Relaxed structures from a DFT study of these cases:
- an O vacancy with added N near the interface of amorphous Hf0.5Zr0.5O2 on amorphous SiO2
- an O vacancy near the interface of amorphous Hf0.5Zr0.5O2 on amorphous SiO2

They can include metastable forms and reference structures, such as a clean host or a free molecule. Learned potentials proposed many of the starting structures, and made any amorphous part.

A periodic cell (Hf20NO149Si35Zr20, charge +4, net moment 1 μB), relaxed in HSE06:
225
Lattice="11 0 0 0 11 0 0 0 24.4819" pbc="T T T"
Hf 7.883 7.321 0.011
Si 7.737 2.309 0.11
O 6.778 3.64 0.113
O 0.348 8.786 0.363
O 1.038 3.252 0.586
O 6.792 1.184 0.901
O 9.097 2.744 0.919
Hf 4.086 7.605 0.939
Zr 10.417 4.642 1.001
O 1.594 0.131 1.2
O 8.564 5.705 1.213
O 6.009 8.029 1.284
Hf 10.691 10.417 1.316
O 8.759 8.57 1.471
Zr 7.093 9.956 1.499
O 3.804 0.761 1.834
O 8.845 0.101 1.939
Zr 2.034 1.995 2.059
O 3.059 8.944 2.267
O 0.412 5.818 2.363
Hf 5.538 1.828 2.55
O 4.034 3.214 2.45
O 3.227 6.496 2.478
O 0.061 1.377 2.624
Hf 9.183 1.862 2.931
O 7.235 2.884 2.865
Hf 7.668 4.863 2.857
O 5.645 10.7 2.926
O 9.611 4.077 3.025
O 0.143 9.016 2.963
O 5.795 5.396 3.421
Hf 1.662 7.604 3.392
Zr 9.28 8.263 3.459
O 7.577 9.339 3.489
Zr 3.571 10.369 3.549
O 1.504 3.44 3.608
Zr 3.857 4.901 3.555
O 2.431 0.977 3.945
O 8.146 6.605 3.927
Zr 0.116 4.895 4.212
O 8.421 0.734 4.482
O 5.551 1.54 4.623
O 10.862 7.038 4.56
O 2.094 5.732 4.685
O 2.706 8.614 4.817
Zr 6.582 10.359 4.879
O 10.39 2.906 5.116
O 7.558 4.429 5.141
Hf 1.363 2.156 5.237
O 3.671 3.64 5.259
Zr 6.683 6.318 5.408
O 4.554 10.229 5.361
O 4.543 6.243 5.543
O 6.137 8.291 5.457
O 9.375 8.98 5.502
O 0.393 0.424 5.696
Zr 9.376 0.019 6.113
O 10.259 5.182 6.207
Hf 4.274 8.351 6.239
Hf 4.742 2.195 6.298
Zr 8.861 3.6 6.356
Hf 2.964 5.227 6.533
Zr 10.174 7.328 6.475
O 2.701 1.375 6.688
O 7.379 10.696 6.711
O 8.147 6.684 6.861
O 1.389 3.607 7.011
O 8.841 1.746 7.105
O 0.687 8.582 7.104
O 6.389 2.889 7.325
O 1.249 6.162 7.335
Zr 1.3 10.536 7.288
O 3.909 3.767 7.747
O 3.576 6.864 7.72
O 4.99 0.803 7.894
O 2.975 9.503 7.927
O 10.321 10.6 7.935
O 6.039 5.699 8.141
O 5.259 8.713 8.087
Zr 7.233 1.107 8.303
O 9.183 4.221 8.34
Zr 0.141 4.824 8.406
Zr 2.404 2.408 8.527
Hf 1.873 7.706 8.607
O 9.954 6.771 8.774
Hf 7.956 6.051 8.865
O 1.458 0.649 8.968
Hf 4.65 10.32 9.133
Hf 5.508 3.865 9.164
Hf 5.033 7.126 9.376
O 6.65 10.463 9.479
O 1.001 3.358 9.573
O 8.878 1.189 9.691
O 0.71 8.948 9.844
O 6.538 2.255 9.861
O 3.882 2.514 9.929
O 1.09 6.103 9.883
O 7.021 7.521 9.854
Zr 10.518 10.881 9.952
O 7.293 4.585 10.086
O 3.174 7.57 10.202
O 4.415 5.333 10.277
Hf 8.392 2.934 10.697
Zr 10.577 7.483 10.68
O 9.362 9.284 10.721
O 5.104 8.871 10.959
Zr 7.363 9.339 10.989
O 4.111 0.072 11.173
O 0.031 1.176 11.312
O 10.037 3.944 11.269
Hf 2.726 5.952 11.445
O 8.949 6.606 11.534
Hf 0.656 2.983 11.649
O 2.468 3.981 11.819
Hf 3.956 2.128 11.879
N 5.373 3.972 12.054
Si 4.276 9.721 12.137
O 0.864 6.858 12.241
O 7.322 10.871 12.195
O 7.894 2.417 12.48
O 6.023 4.767 12.511
O 2.26 1.564 12.678
O 2.822 9.421 12.792
O 7.366 8.091 12.915
O 5.468 1.65 13.006
Si 7.039 1.195 13.096
Si 8.507 6.879 13.061
O 3.548 6.441 13.182
O 5.295 9.648 13.401
Si 0.377 6.948 13.813
O 9.837 7.452 13.786
O 0.483 2.72 13.965
O 7.886 5.723 13.972
Si 1.563 1.419 14.137
Si 6.337 8.645 14.138
Si 2.03 9.518 14.237
O 1.09 10.874 14.235
O 0.495 5.423 14.377
O 1.191 8.159 14.479
O 7.47 0.93 14.623
Si 4.303 6.301 14.605
O 5.581 7.327 14.637
O 4.733 4.734 14.766
O 9.381 3.866 14.929
Si 10.973 3.991 14.976
O 2.601 1.865 15.239
O 7.309 9.384 15.175
Si 8.197 4.888 15.343
O 3.079 9.663 15.428
Si 7.802 10.845 15.76
O 6.93 4.073 15.9
O 3.487 6.629 15.969
Si 5.329 3.991 16.096
O 9.354 10.956 16.225
O 4.851 2.46 16.276
O 0.525 3.813 16.45
O 8.74 5.915 16.459
Si 3.388 1.905 16.667
Si 3.435 9.906 16.986
O 7.008 0.123 17.125
O 0.412 1.283 17.155
O 4.981 9.576 17.177
O 3.334 0.466 17.329
O 4.687 4.744 17.371
Si 4.037 6.221 17.459
Si 10.001 0.575 17.589
Si 0.939 2.763 17.63
O 2.544 2.838 17.677
O 5.271 7.138 17.893
O 2.516 9.037 17.963
Si 8.883 5.814 18.076
Si 6.173 10.147 18.085
O 9.13 1.748 18.302
O 8.989 4.28 18.493
O 2.867 6.476 18.535
O 10.138 6.704 18.533
O 7.013 8.868 18.614
O 10.183 10.447 18.726
O 7.577 6.318 18.823
O 0.248 3.119 19.037
Si 6.432 7.398 18.963
Si 9.628 3.007 19.2
Si 2.501 7.944 19.156
O 5.728 10.993 19.387
O 1.054 7.909 19.797
Si 10.572 7.338 19.95
Si 9.638 10.183 20.233
O 3.552 8.389 20.319
O 9.658 8.585 20.437
O 5.883 7.244 20.472
O 8.146 10.732 20.472
Si 6.673 0.353 20.643
O 6.769 1.952 20.808
O 9.228 2.862 20.756
O 10.472 6.192 21.102
Si 4.536 7.549 21.291
O 10.588 10.966 21.296
Si 7.89 2.75 21.65
O 3.722 6.24 21.761
O 5.992 10.76 21.988
O 7.374 4.215 22.074
O 5.045 8.392 22.603
Si 0.197 0.415 22.704
O 0.794 1.937 22.664
Si 10.598 6.589 22.666
O 0.936 7.559 22.676
O 2.295 4.202 22.873
O 4.869 4.194 22.921
Si 3.595 5.185 22.982
O 1.51 10.351 22.973
O 8.113 1.941 23.061
Si 5.904 9.659 23.131
O 9.279 7.345 23.173
Si 6.381 4.578 23.299
Si 1.739 2.876 23.589
Si 1.344 8.777 23.62
O 10.752 5.348 23.71
O 6.534 6.108 23.714
O 7.305 9.287 23.867
O 10.292 0.197 23.997
O 2.927 1.895 24.143
O 2.888 8.773 24.158
O 3.627 6.027 24.358
O 5.096 10.261 24.432
Zr 3.183 10.928 24.473

A periodic cell (Hf20NO149Si35Zr20, charge +3, net moment 2 μB), relaxed in HSE06:
225
Lattice="11 0 0 0 11 0 0 0 24.4819" pbc="T T T"
Hf 7.881 7.34 0.016
Zr 3.178 10.927 0.017
Si 7.744 2.321 0.116
O 6.792 3.657 0.105
O 0.353 8.8 0.38
O 1.046 3.26 0.596
O 6.791 1.2 0.899
O 9.101 2.757 0.928
Hf 4.088 7.614 0.948
Zr 10.418 4.653 1.006
O 1.588 0.147 1.218
O 8.565 5.721 1.204
O 6.012 8.04 1.276
Hf 10.686 10.434 1.344
O 8.759 8.596 1.469
Zr 7.094 9.984 1.503
O 3.801 0.78 1.843
O 8.84 0.124 1.959
Zr 2.032 2.009 2.083
O 3.068 8.972 2.244
O 0.411 5.829 2.357
O 4.022 3.226 2.462
O 3.217 6.519 2.479
O 0.054 1.386 2.636
Hf 5.532 1.846 2.576
Hf 7.659 4.878 2.845
O 7.233 2.896 2.86
O 5.643 10.724 2.928
Hf 9.182 1.885 2.965
O 9.606 4.099 3.02
O 0.132 9.038 2.971
O 5.785 5.417 3.379
Hf 1.645 7.612 3.387
Zr 9.265 8.284 3.466
O 7.563 9.357 3.483
O 1.491 3.449 3.62
Zr 3.851 4.923 3.565
Zr 3.562 10.384 3.553
O 8.136 6.618 3.908
O 2.418 0.987 3.953
Zr 0.106 4.911 4.221
O 8.394 0.756 4.495
O 10.847 7.057 4.548
O 5.534 1.565 4.641
O 2.083 5.75 4.672
O 2.696 8.634 4.788
Zr 6.571 10.377 4.889
O 10.348 2.904 5.096
O 7.523 4.434 5.123
Hf 1.337 2.166 5.248
O 3.692 3.67 5.263
O 4.545 10.244 5.349
Zr 6.664 6.333 5.386
O 6.121 8.306 5.434
O 4.53 6.251 5.508
O 9.332 8.994 5.499
O 0.359 0.441 5.692
Zr 9.341 0.037 6.149
O 10.226 5.198 6.173
Hf 4.254 8.363 6.223
Hf 4.737 2.222 6.341
Zr 8.824 3.601 6.349
Hf 2.959 5.233 6.537
Zr 10.14 7.343 6.471
O 2.679 1.396 6.688
O 7.346 10.718 6.731
O 8.102 6.681 6.829
O 1.367 3.635 6.962
O 8.808 1.762 7.128
O 0.649 8.608 7.061
O 1.233 6.185 7.29
Zr 1.271 10.554 7.278
O 6.373 2.877 7.382
O 3.561 6.886 7.68
O 3.883 3.771 7.766
O 2.973 9.525 7.83
O 4.971 0.785 7.896
O 10.286 10.629 7.936
O 5.262 8.715 8.053
O 5.996 5.678 8.159
O 9.166 4.254 8.291
Zr 7.196 1.126 8.355
Zr 0.115 4.87 8.372
Zr 2.353 2.426 8.536
Hf 1.863 7.742 8.563
O 9.916 6.786 8.717
Hf 7.917 6.004 8.826
O 1.431 0.659 8.948
Hf 4.631 10.293 9.103
Hf 5.4 3.888 9.312
Hf 5.03 7.146 9.369
O 0.917 3.385 9.526
O 6.627 10.446 9.505
O 8.845 1.234 9.744
O 1.071 6.197 9.833
O 7.052 7.505 9.809
O 0.693 9.004 9.772
O 3.776 2.484 9.939
O 6.414 2.191 9.959
Zr 10.52 10.914 9.97
O 7.257 4.544 10.065
O 3.167 7.75 10.126
O 4.269 5.433 10.185
Zr 10.566 7.527 10.63
O 9.373 9.291 10.7
Hf 8.278 2.91 10.808
O 5.19 8.727 11.022
Zr 7.374 9.283 10.986
O 4.186 10.93 11.146
O 0.145 1.129 11.328
O 9.945 3.888 11.297
Hf 2.701 6.096 11.46
O 8.986 6.597 11.515
Hf 0.629 3.032 11.621
O 2.117 4.312 11.806
Hf 4.237 1.959 11.857
N 5.207 3.821 11.933
O 0.837 7.012 12.228
Si 4.338 9.602 12.151
O 7.436 10.759 12.25
O 5.895 4.679 12.395
O 7.871 2.329 12.582
O 2.446 1.781 12.667
O 2.865 9.375 12.784
O 7.376 8.024 12.912
Si 8.52 6.826 13.041
Si 7.113 1.047 13.191
O 5.518 1.315 13.158
O 3.564 6.511 13.206
O 5.325 9.543 13.44
Si 0.366 7.013 13.807
O 9.806 7.436 13.816
O 0.549 2.768 13.938
O 7.907 5.645 13.922
Si 1.686 1.516 14.077
O 1.211 10.966 14.123
Si 6.386 8.556 14.164
Si 2.058 9.557 14.21
O 0.519 5.486 14.375
O 1.148 8.247 14.481
Si 4.33 6.266 14.6
O 7.64 0.822 14.688
O 5.646 7.244 14.698
O 4.722 4.693 14.771
O 9.444 3.865 14.938
Si 0.035 4.031 14.953
O 7.371 9.281 15.208
O 2.632 1.902 15.276
Si 8.215 4.85 15.31
O 3.087 9.681 15.424
Si 7.909 10.717 15.809
O 6.955 4.029 15.875
O 3.498 6.607 15.96
Si 5.355 3.968 16.086
O 4.89 2.44 16.328
O 9.456 10.823 16.29
O 0.595 3.832 16.428
O 8.717 5.897 16.438
Si 3.416 1.904 16.697
Si 3.454 9.904 16.979
O 7.107 0.035 17.162
O 0.449 1.293 17.164
O 5.007 9.589 17.163
O 3.339 0.458 17.35
O 4.741 4.746 17.368
Si 4.038 6.199 17.446
Si 10.069 0.546 17.614
Si 0.97 2.781 17.618
O 2.575 2.837 17.714
O 5.229 7.156 17.92
O 2.544 9.011 17.946
Si 8.851 5.788 18.052
Si 6.195 10.116 18.1
O 9.165 1.715 18.3
O 8.973 4.253 18.466
O 2.854 6.437 18.518
O 10.089 6.69 18.537
O 6.995 8.83 18.671
O 7.532 6.267 18.799
O 10.272 10.453 18.781
O 0.253 3.145 19.014
Si 6.405 7.358 18.981
Si 2.503 7.912 19.132
Si 9.638 2.997 19.179
O 5.746 10.996 19.38
O 1.047 7.883 19.757
Si 10.563 7.325 19.94
O 3.546 8.361 20.304
Si 9.661 10.178 20.256
O 9.666 8.579 20.447
O 5.869 7.183 20.492
O 8.163 10.732 20.458
Si 6.691 0.355 20.635
O 9.24 2.862 20.741
O 6.787 1.953 20.806
O 10.473 6.19 21.106
Si 4.524 7.539 21.296
O 10.582 10.96 21.34
Si 7.908 2.755 21.646
O 3.695 6.248 21.785
O 6.008 10.765 21.979
O 7.386 4.222 22.063
O 5.042 8.407 22.587
Si 0.195 0.425 22.737
O 0.782 1.949 22.68
Si 10.594 6.601 22.667
O 0.924 7.582 22.674
O 2.303 4.2 22.887
O 4.882 4.204 22.91
Si 3.6 5.184 22.999
O 1.509 10.366 22.997
O 8.128 1.956 23.064
Si 5.903 9.669 23.126
O 9.274 7.356 23.172
Si 6.395 4.591 23.288
Si 1.743 2.875 23.602
Si 1.341 8.787 23.633
O 10.757 5.362 23.713
O 6.545 6.122 23.697
O 7.303 9.3 23.862
O 10.285 0.212 24.024
O 2.931 1.886 24.131
O 2.89 8.768 24.151
O 3.643 6.018 24.378
O 5.095 10.273 24.423

A periodic cell (Hf20NO149Si35Zr20, charge +2, net moment 1 μB), relaxed in HSE06:
225
Lattice="11 0 0 0 11 0 0 0 24.4819" pbc="T T T"
O 6.996 3.646 0.106
Hf 8.007 7.345 0.076
Si 7.967 2.333 0.17
Zr 3.241 10.721 0.243
O 0.685 8.637 0.439
O 1.144 3.254 0.542
O 7.021 1.21 0.947
Hf 4.307 7.581 0.879
O 9.285 2.765 1.049
Zr 10.598 4.656 1.095
O 6.225 8.008 1.236
Hf 10.759 10.245 1.238
O 1.541 0.215 1.314
O 8.696 5.761 1.322
O 8.998 8.67 1.424
Zr 7.268 10.046 1.509
O 3.962 0.825 1.869
O 3.37 9.224 1.932
O 9.08 0.126 2.022
Zr 2.228 2.099 2.029
O 0.575 5.941 2.314
O 4.211 3.295 2.416
O 3.401 6.677 2.453
Hf 5.676 1.892 2.643
O 0.241 1.667 3.001
O 7.387 2.944 2.954
Hf 7.836 4.931 2.974
O 0.219 9.082 2.956
O 5.838 10.774 2.96
Hf 9.273 1.9 3.083
O 9.781 4.147 3.176
Hf 1.687 7.649 3.258
O 1.741 3.618 3.374
O 7.587 9.199 3.376
Zr 3.903 4.961 3.545
O 5.906 5.44 3.471
Zr 9.365 8.293 3.486
Zr 3.73 10.443 3.534
O 2.595 1.04 3.933
O 8.261 6.607 4.083
Zr 0.342 5.04 4.305
O 8.268 0.618 4.442
O 10.955 7.157 4.536
O 2.804 8.74 4.542
O 5.439 1.658 4.639
O 2.194 6.004 4.605
Hf 1.134 2.07 4.916
Zr 6.726 10.178 4.91
O 9.984 2.414 5.234
O 3.89 3.869 5.274
O 7.486 4.394 5.341
O 4.705 10.183 5.294
Zr 6.593 6.26 5.442
O 0.304 0.231 5.531
O 6.213 8.232 5.49
O 9.238 8.99 5.456
O 4.522 6.31 5.573
O 1.253 3.898 5.825
O 10.095 5.301 5.924
Zr 9.28 0.486 6.169
Hf 4.227 8.316 6.153
Hf 4.504 2.211 6.278
Zr 9.943 7.327 6.388
Zr 8.918 3.737 6.485
Hf 2.775 5.199 6.525
O 2.421 1.529 6.583
O 7.396 10.71 6.806
O 8.037 6.662 6.993
Zr 1.206 10.474 7.114
O 0.441 8.465 7.175
O 8.435 1.924 7.277
O 2.841 9.367 7.349
O 5.958 2.837 7.607
O 4.754 0.66 7.723
O 3.354 6.846 7.702
O 3.495 3.763 7.806
O 1.101 5.795 7.79
O 10.386 10.926 7.93
O 5.126 8.711 8.003
Zr 6.792 0.993 8.337
O 5.802 5.713 8.291
O 0.44 3.045 8.435
O 9.073 4.387 8.414
Zr 2.198 2.269 8.562
Hf 1.67 7.657 8.621
O 2.109 0.262 8.85
Hf 7.812 6.035 8.949
Hf 4.03 10.216 8.96
O 9.805 6.735 9.17
Hf 5.2 3.897 9.281
Zr 10.997 4.773 9.273
Hf 4.893 7.259 9.381
O 6.112 10.463 9.607
O 8.499 1.062 9.736
O 6.912 7.6 9.811
O 3.184 8.421 9.759
O 0.439 9.084 9.814
O 3.678 2.414 9.885
Zr 10.233 10.842 9.919
O 7.065 4.523 10.117
O 6.124 2.2 10.215
O 1.091 6.503 10.286
N 3.938 5.443 10.633
Hf 8.125 2.864 10.653
O 1.47 4.056 10.792
O 9.103 9.336 10.797
O 0.197 1.157 10.924
O 9.918 3.798 10.924
Zr 10.396 7.684 10.876
Zr 7.066 9.384 11.004
O 4.476 4.416 11.292
O 5.108 8.45 11.272
O 3.98 10.785 11.296
Hf 4.321 1.764 11.649
O 8.85 6.613 11.723
Hf 0.364 2.813 11.992
Hf 2.041 5.66 12.006
Si 4.196 9.414 12.204
O 7.252 10.889 12.246
O 2.527 2.094 12.526
O 8.129 2.348 12.512
O 0.565 7.077 12.607
O 2.846 8.828 12.862
O 7.177 8.143 12.965
O 5.632 1.788 13.08
Si 7.15 1.221 13.16
Si 8.316 6.97 13.185
O 0.913 4.439 13.37
O 3.298 6.124 13.449
O 5.161 9.724 13.493
O 0.35 1.917 13.791
Si 1.888 1.522 13.953
O 9.498 7.74 13.993
O 2.087 10.95 13.988
O 7.715 5.777 14.071
Si 0.068 7.423 14.146
Si 6.18 8.669 14.197
Si 2.25 9.406 14.283
O 5.397 7.343 14.622
O 0.824 8.748 14.599
O 7.594 0.911 14.668
O 9.618 4.188 14.734
Si 4.296 6.135 14.704
O 4.98 4.667 14.827
Si 0.19 4.591 14.867
O 2.741 2.194 15.111
O 0.343 6.191 15.124
Si 8.277 4.89 15.322
O 7.164 9.379 15.255
O 3.206 9.182 15.545
Si 7.8 10.8 15.801
O 7.159 3.865 15.881
Si 5.552 3.873 16.132
O 3.563 6.378 16.131
O 0.745 3.86 16.174
O 4.983 2.369 16.335
O 9.349 10.819 16.284
Si 3.449 1.908 16.536
O 8.699 5.884 16.526
O 3.235 0.382 16.956
O 0.407 1.334 16.994
Si 3.451 9.8 17.02
O 6.994 0.165 17.139
Si 0.993 2.814 17.392
O 4.972 9.601 17.429
Si 10.082 0.558 17.539
O 4.999 4.64 17.46
Si 4.313 6.109 17.545
O 2.594 2.762 17.612
O 5.582 7.075 17.755
Si 8.954 5.761 18.118
O 2.555 9.02 18.099
Si 6.236 10.213 18.178
O 9.202 1.695 18.305
O 8.885 4.221 18.542
O 10.323 6.502 18.529
O 3.253 6.466 18.706
O 7.105 8.94 18.67
O 10.388 10.463 18.688
O 0.278 3.241 18.776
O 7.822 6.458 18.982
Si 6.584 7.436 18.956
Si 9.712 2.993 19.136
Si 2.667 7.888 19.256
O 5.9 0.095 19.48
O 1.218 7.657 19.838
Si 10.697 7.202 19.937
Si 9.844 10.132 20.18
O 9.837 8.527 20.314
O 5.907 7.222 20.398
O 3.616 8.427 20.47
O 8.363 10.705 20.475
Si 6.913 0.374 20.701
O 9.493 2.838 20.738
O 7.052 1.962 20.89
O 10.486 6.123 21.14
O 10.838 10.854 21.246
Si 4.659 7.548 21.347
Si 8.193 2.764 21.699
O 3.87 6.23 21.846
O 6.22 10.779 22.027
O 7.658 4.232 22.092
O 1.012 7.493 22.634
O 5.301 8.373 22.608
Si 0.373 0.301 22.687
O 0.949 1.832 22.677
Si 10.649 6.558 22.691
O 2.529 4.075 22.891
O 5.117 4.167 22.855
Si 3.804 5.101 23.013
O 1.672 10.256 23.029
O 8.431 1.991 23.128
O 9.389 7.399 23.198
Si 6.071 9.686 23.165
Si 6.613 4.571 23.285
Si 1.898 2.772 23.609
Si 1.54 8.651 23.581
O 6.732 6.102 23.7
O 10.804 5.343 23.763
O 10.386 0.008 23.904
O 7.472 9.343 23.912
O 3.106 8.607 24.002
O 3.003 1.774 24.272
O 3.859 5.894 24.416
O 5.214 10.275 24.425

A periodic cell (Hf20NO149Si35Zr20, charge +2, net moment 1 μB), relaxed in HSE06:
225
Lattice="11 0 0 0 11 0 0 0 24.4819" pbc="T T T"
O 7.005 3.649 0.101
Hf 8.019 7.338 0.091
Si 7.982 2.347 0.161
Zr 3.26 10.761 0.19
O 0.68 8.691 0.416
O 1.16 3.262 0.524
Hf 4.325 7.626 0.824
O 7.034 1.23 0.934
O 9.308 2.773 1.028
Zr 10.611 4.658 1.1
O 6.246 8.017 1.205
Hf 10.786 10.305 1.239
O 1.587 0.243 1.274
O 8.716 5.805 1.396
O 9.025 8.689 1.394
Zr 7.281 10.06 1.475
O 3.983 0.873 1.829
O 3.395 9.256 1.884
O 9.073 0.135 1.995
Zr 2.24 2.119 2.011
O 0.627 5.932 2.287
O 4.24 3.362 2.415
O 3.456 6.708 2.425
Hf 5.7 1.937 2.578
O 7.414 2.989 2.944
O 0.249 9.098 2.92
O 5.859 10.775 2.906
O 0.242 1.583 2.963
Hf 9.284 1.904 3.064
Hf 7.898 4.973 3.09
O 9.831 4.136 3.18
Hf 1.708 7.655 3.206
O 7.597 9.174 3.331
O 1.665 3.566 3.37
Zr 9.386 8.298 3.426
O 5.986 5.495 3.542
Zr 3.772 10.467 3.481
Zr 4.019 5.045 3.56
O 2.637 1.06 3.921
O 8.372 6.644 4.21
Zr 0.394 5.031 4.295
O 8.279 0.621 4.409
O 5.463 1.643 4.545
O 0.011 7.167 4.476
O 2.839 8.749 4.476
O 2.239 5.996 4.589
Hf 1.149 2.047 4.898
Zr 6.745 10.152 4.854
O 10.03 2.382 5.206
O 3.885 3.836 5.222
O 7.611 4.424 5.348
O 4.734 10.2 5.255
O 6.214 8.191 5.432
O 9.309 9.078 5.387
O 0.347 0.184 5.508
O 4.543 6.258 5.547
Zr 6.624 6.242 5.628
O 1.282 3.878 5.831
O 10.185 5.31 5.959
Zr 9.322 0.403 6.109
Hf 4.208 8.305 6.071
Hf 4.508 2.163 6.168
Zr 9.987 7.368 6.285
Zr 9.017 3.697 6.486
Hf 2.808 5.167 6.505
O 2.395 1.489 6.594
O 7.427 10.649 6.74
O 8.165 6.749 7.034
Zr 1.246 10.495 7.12
O 8.507 1.866 7.239
O 0.49 8.389 7.191
O 6.043 2.813 7.341
O 2.891 9.434 7.273
O 3.348 6.904 7.576
O 4.742 0.736 7.747
O 3.587 3.688 7.744
O 1.235 5.677 7.928
O 5.164 8.744 7.875
O 10.419 10.88 7.92
O 5.967 5.72 8.027
Zr 6.849 0.96 8.25
O 9.113 4.301 8.441
O 0.557 2.984 8.535
Zr 2.316 2.258 8.584
Hf 1.691 7.588 8.671
O 2.165 0.273 8.904
Hf 7.904 6.024 8.944
Hf 4.07 10.2 8.886
Hf 5.354 3.824 9.056
O 9.871 6.629 9.283
Hf 4.97 7.281 9.255
Zr 0.071 4.73 9.374
O 6.125 10.427 9.568
O 8.552 0.995 9.689
O 3.246 8.409 9.682
O 6.964 7.585 9.765
O 0.46 9.04 9.838
O 6.285 2.198 9.881
Zr 10.258 10.812 9.92
O 3.78 2.582 10.045
O 7.055 4.543 10.084
N 4.231 5.423 10.085
O 1.134 6.497 10.402
Hf 8.167 2.848 10.521
O 9.111 9.324 10.809
O 1.382 4.035 10.949
Zr 10.403 7.668 10.935
O 0.134 1.135 11.006
O 9.884 3.82 10.962
Zr 7.066 9.359 10.979
O 5.113 8.394 11.232
O 3.892 10.695 11.244
O 3.745 5.321 11.288
Hf 4.077 1.633 11.723
O 8.832 6.649 11.803
Hf 0.236 2.784 12.089
Si 4.145 9.32 12.145
Hf 1.921 5.642 12.198
O 7.183 10.877 12.213
O 8.092 2.33 12.394
O 2.38 2.072 12.622
O 0.449 7.075 12.712
O 2.796 8.757 12.84
O 5.571 1.841 12.912
O 7.115 8.142 12.986
Si 7.087 1.244 13.063
Si 8.265 6.992 13.252
O 5.077 9.71 13.439
O 0.779 4.392 13.496
O 3.066 6.161 13.723
O 0.215 1.83 13.879
Si 1.747 1.447 14.042
O 2.051 10.893 13.952
O 7.666 5.789 14.132
O 9.406 7.777 14.112
Si 10.97 7.435 14.25
Si 6.097 8.684 14.187
Si 2.224 9.349 14.275
O 7.467 0.974 14.602
O 5.31 7.368 14.642
O 0.796 8.733 14.661
Si 4.196 6.184 14.848
O 9.525 4.169 14.889
O 4.88 4.71 14.927
Si 0.09 4.594 14.989
O 2.628 2.11 15.183
O 0.229 6.197 15.226
O 7.068 9.442 15.222
Si 8.185 4.92 15.413
O 3.188 9.165 15.539
Si 7.697 10.871 15.746
O 7.067 3.889 15.952
Si 5.465 3.881 16.203
O 9.246 10.889 16.238
O 4.903 2.368 16.336
O 0.711 3.869 16.265
O 3.565 6.449 16.313
Si 3.394 1.862 16.586
O 8.587 5.936 16.608
O 3.245 0.33 17.005
O 0.347 1.324 17.001
Si 3.445 9.745 17.03
O 6.885 0.217 17.089
Si 0.951 2.784 17.446
O 4.968 9.514 17.425
Si 9.994 0.573 17.516
O 4.929 4.594 17.565
O 2.548 2.702 17.675
Si 4.345 6.101 17.685
O 5.674 6.994 17.826
O 2.559 8.981 18.126
Si 6.219 10.205 18.137
Si 8.943 5.79 18.179
O 9.126 1.716 18.286
O 10.344 6.503 18.534
O 8.866 4.242 18.567
O 7.158 8.965 18.591
O 10.294 10.466 18.654
O 0.236 3.195 18.831
O 3.332 6.486 18.872
Si 6.648 7.483 19.001
Si 9.659 2.986 19.148
O 7.888 6.511 19.129
Si 2.678 7.908 19.336
O 5.872 0.059 19.454
Si 10.697 7.208 19.949
O 1.218 7.662 19.872
Si 9.808 10.141 20.169
O 9.839 8.538 20.313
O 5.935 7.393 20.435
O 8.323 10.69 20.485
O 3.59 8.488 20.561
Si 6.866 0.344 20.689
O 9.433 2.807 20.739
O 6.988 1.931 20.9
O 10.48 6.128 21.147
O 10.803 10.89 21.218
Si 4.662 7.588 21.385
Si 8.135 2.741 21.695
O 3.912 6.225 21.808
O 6.157 10.723 21.994
O 7.608 4.214 22.07
O 0.94 1.863 22.644
O 1.009 7.5 22.64
Si 0.358 0.333 22.658
Si 10.645 6.568 22.698
O 5.291 8.333 22.704
O 2.511 4.109 22.861
O 5.095 4.166 22.889
Si 3.794 5.121 22.997
O 1.656 10.286 22.979
O 8.409 1.979 23.119
O 9.384 7.411 23.194
Si 6.08 9.673 23.178
Si 6.6 4.57 23.289
Si 1.898 2.793 23.575
Si 1.527 8.691 23.555
O 6.748 6.096 23.702
O 10.787 5.351 23.769
O 10.395 0.052 23.897
O 7.498 9.354 23.89
O 3.096 8.661 23.966
O 3.022 1.798 24.208
O 3.828 5.943 24.38
O 5.244 10.286 24.439
